First-principles data

amorphous InGaZnO4 with a low mass density of 5.53 g cm⁻³, O atom (bonded to 2 Ga and 1 Zn at 1.86 to 2.20 Å), pristine, quenched model 4; r²SCAN (remark: such values missed their lab check; a learned potential made the glass); ¹⁷O QCC (C_Q): 6.43 MHz; quadrupolar asymmetry: 0.30